{"compound": "Al2CuPtRu2", "space_group": "P4/mmm", "method": "GAM", "density of states within about 0.2 eV of the Fermi energy [states/eV per atom]": 0.971}
{"compound": "Au4Pt5", "space_group": "I4/mmm", "system": "neutral missing platinum atom (next to 6 Au and 6 Pt), 27-atom simulation cell, Pt-rich chemical potentials", "method": "r2SCAN meta-GGA", "formation energy [eV]": 0.68}